With r²SCAN+rVV10, we obtain for the reaction O(g) → O(surface) on O adsorbed on clean Cu(111), coverage 27.3 nm⁻² (surface area of 0.66 nm² per cell) (remark: this method missed its lab check; a rebuilt layer, which a real surface needn't reach) a mean energy of reaction for building up this coverage from zero of -4.33 eV.
Calculations on the reaction HBr(g) → Br(surface) + 1/2 H2(g) on bare buckled-dimer Si(100), p(2×2) cell, following bromine adsorption to 6.8 × 10¹⁴ cm⁻² (surface area of 1.18 nm² per cell) with RPBE//r²SCAN+rVV10 (remark: r2SCAN+rVV10 missed its lab check on metals) yield a mean energy of reaction for building up this coverage from zero of -1.44 eV.
Calculations on the reaction H2O(g) → O(surface) + H2(g) on O adsorbed on clean Al(100), coverage 18.9 nm⁻² (surface area of 1.27 nm² per cell) with RPBE//r²SCAN+rVV10 (remark: r2SCAN+rVV10 missed its lab check; a rebuilt layer, which a real surface needn't reach) yield a mean energy of reaction for building up this coverage from zero of -1.98 eV.
With rev-vdW-DF2//r²SCAN+rVV10, we obtain for the reaction HF(g) → HF(surface, split or whole) on amorphous HfO2 with a starting OH coverage of 6.7 nm⁻² and an adsorbed HF loading of 1.7 nm⁻² (surface area of 1.20 nm² per cell) (remark: not checked against measurements; a rebuilt layer, which a real surface needn't reach; one patch of a glass that a learned potential made) a mean energy of reaction for building up this coverage from zero of -1.53 eV and a ΔEr averaged over the coverage interval starting at 0.8 nm⁻² and ending at this coverage of -1.53 eV.
With r²SCAN+rVV10, we obtain for the reaction NH2(surface) + 1/2 Br2(g) → Br(surface) + 1/2 N2(g) + H2(g) on (0001) surface of β-Si3N4 bearing 6.0 NH2 and 6.0 NH per nm², after 6.0 NH2 per nm² were replaced by Br (surface area of 1.50 nm² per cell) (remark: not checked against measurements) a mean energy of reaction for building up this coverage from zero of 0.18 eV.
With RPBE//r²SCAN+rVV10, we obtain for the reaction OH(surface) + HCl(g) → Cl(surface) + H2O(g) on Si0.5Ge0.5(100), with OH on each dimer's Si and H on its Ge, on alternate sides of the row, after replacing 1.6 OH per nm² by Cl (surface area of 1.23 nm² per cell) (remark: r2SCAN+rVV10 missed its lab check on metals; one random arrangement of the alloy) a mean energy of reaction for building up this coverage from zero of -0.24 eV and a ΔEr averaged over the coverage interval starting at 0.8 nm⁻² and ending at this coverage of -0.23 eV.
With RPA@PBEsol//r²SCAN+rVV10, we obtain for the reaction NH2(surface) + HBr(g) → Br(surface) + NH3(g) on AlN(0001) surface with 3/4 ML NH2 and 1/4 ML NH3 atop Al, after substitution of Br for 9.0 NH2 per nm² (surface area of 1.00 nm² per cell) (remark: not checked against measurements; a rebuilt layer, which a real surface needn't reach; the polar slab has an unscreened field) a mean energy of reaction for building up this coverage from zero of -0.42 eV.
Calculations on the reaction O(surface) + Cl2(g) → 2 Cl(surface) + 1/2 O2(g) on initially bare rutile TiO2(110), after replacing 2.6 O per nm² by 2 Cl each (1.15 nm² cell) with r²SCAN+rVV10 (remark: not checked against measurements; a rebuilt layer, which a real surface needn't reach; sensitive to the slab's thickness) yield a mean energy of reaction for building up this coverage from zero of -0.54 eV.
With RPBE//r²SCAN+rVV10, we obtain for the reaction HF(g) → F(surface) + 1/2 H2(g) on F adsorbed on clean Ru(0001), coverage 23.8 nm⁻² (surface area of 0.76 nm² per cell) (remark: r2SCAN+rVV10 missed its lab check; a rebuilt layer, which a real surface needn't reach) a mean energy of reaction for building up this coverage from zero of 0.56 eV.